Simulation summary

mTASK predicts that hexagonal ZnO (P6$_{3}$mc) has a calculated energy band gap of 2.00 eV. Experimentally, ZnO (phase not stated) has a band gap of 3.4 eV (Zn-excess phosphor).
r2SCAN gives orthorhombic ordered W$_{0.5}$Mo$_{0.5}$O$_{2}$ (Cmmm) (uniaxial strain ∥ [001]: -2.25%) a calculated energy band gap of 0.00 eV.
r2SCAN predicts that monoclinic CaMo$_{2}$O$_{5}$ (P2$_{1}$/m) (+3% biaxial strain parallel to (100), zero out-of-plane strain) has a calculated energy band gap of 0.00 eV.
LDA predicts that tetragonal NaBe$_{4}$As$_{3}$ (P4/mmm) (remark: doubtful: the gap is so narrow that the bands may be crossed or inverted) has a calculated energy band gap of 0.12 eV.